DFT results

crystal, symmetry, system, functional, maximum site-projected spin moment [Bohr magnetons]
Cs2KVBr6, Fm-3m, ferromagnetic (001) planes stacked antiferromagnetically, LDA, 1.906